Within DFT-HSE06, Bi on Si's site next to a vacancy of Si in diamond cubic Si in Fd-3m (charge 0, spin 1/2, about Cs symmetry, nucleus: Si with 4 Si at 2.36 Å, 6.66 Å from the atom with the most spin) (remark: the ground state is unsure; may be spin-contaminated; rough, as it's sensitive to the k-mesh; the isotropic part lacks core polarization) is found to have a ²⁹Si principal hyperfine coupling constant (smallest in magnitude) of 18.6 MHz, a middle principal silicon-29 HFC value by magnitude of 19.4 MHz and a largest-magnitude principal value of the ²⁹Si hyperfine tensor of 31.6 MHz. Within DFT-HSE06, Ir_i in 4H-silicon carbide in P63mc, #186 (4H polytype, charge 0, spin 1/2, about C1 symmetry, nucleus: Si with 4 C at 1.80 to 1.89 Å, 5.38 Å from the atom with the most spin) (remark: the isotropic part lacks core polarization) is found to have a ²⁹Si principal hyperfine coupling constant (smallest in magnitude) of -12.4 MHz, a middle principal silicon-29 HFC value by magnitude of -12.6 MHz and a largest-magnitude principal value of the ²⁹Si hyperfine tensor of -16.6 MHz.